Calculated properties

Q: What does DFT (PBEsol) give for GaVO<sub>4</sub> [Cmcm] (remark: without LO-TO splitting)?
A: The top zone-centre optical mode is 950 cm-1.

Task: estimate the r2SCAN meta-GGA result for Ge<sub>2</sub>Sn<sub>4</sub>SiC [Amm2] (+1.6% uniaxial strain along [100], other dimensions held) (remark: without LO-TO splitting).
Answer: top zone-centre optical mode 486 cm-1

Q: What does r2SCAN meta-GGA give for Co3Si [P63/mmc] (+2% biaxial strain in the (10-10) plane) (remark: without LO-TO splitting)?
A: The top zone-centre optical mode is 358 cm-1.

Q: What does DFT-LDA give for L12 CrPt<sub>3</sub> (remark: without LO-TO splitting)?
A: The top zone-centre optical mode is 207 cm-1.

Q: What does DFT (PBEsol) give for BaHfAs<sub>2</sub>O<sub>8</sub> [C2/m] (on the lattice of BaTiAs2O8) (remark: without LO-TO splitting)?
A: The top zone-centre optical mode is 942 cm-1.

Task: estimate the r2SCAN meta-GGA result for FePt<sub>2</sub>Ni [P4/mmm] (+1% biaxial strain in the (001) plane) (remark: without LO-TO splitting).
Answer: top zone-centre optical mode 228 cm-1

Q: What does HSE06 hybrid DFT give for LiHSe [Ama2] (remark: without LO-TO splitting)?
A: The top zone-centre optical mode is 2404 cm-1.

Q: What does HISS give for BaSnN<sub>2</sub> [P4/nmm] (on the lattice of BaTiN2) (remark: without LO-TO splitting)?
A: The top zone-centre optical mode is 756 cm-1.

Task: estimate the r2SCAN meta-GGA result for Sc<sub>2</sub>Ru<sub>2</sub>Al [Immm] (remark: without LO-TO splitting).
Answer: top zone-centre optical mode 365 cm-1

Task: estimate the r2SCAN meta-GGA result for Rb<sub>2</sub>ZnI<sub>3</sub>Cl [Immm] (remark: without LO-TO splitting).
Answer: top zone-centre optical mode 144 cm-1

Q: What does MACE-MPA-0 (machine-learned potential) give for VNiAs [P-62m] (remark: without LO-TO splitting)?
A: The top zone-centre optical mode is 281 cm-1.

Q: What does MACE-MPA-0 (machine-learned potential) give for Ca2SeH2 [I4/mmm] (remark: without LO-TO splitting)?
A: The top zone-centre optical mode is 953 cm-1.

Q: What does r2SCAN meta-GGA give for MgCdPt2In2 [P-4m2] (+1% biaxial strain in the (001) plane) (remark: without LO-TO splitting)?
A: The top zone-centre optical mode is 246 cm-1.

Q: What does HSEsol give for LaPtSi [I4<sub>1</sub>md] (remark: without LO-TO splitting)?
A: The top zone-centre optical mode is 336 cm-1.

Task: estimate the HSE06 hybrid DFT result for Pt<sub>2</sub>CuAl [Pmmm] (remark: without LO-TO splitting).
Answer: top zone-centre optical mode 300 cm-1

Task: estimate the r2SCAN meta-GGA result for Si<sub>3</sub>C [Imm2] (remark: without LO-TO splitting).
Answer: top zone-centre optical mode 678 cm-1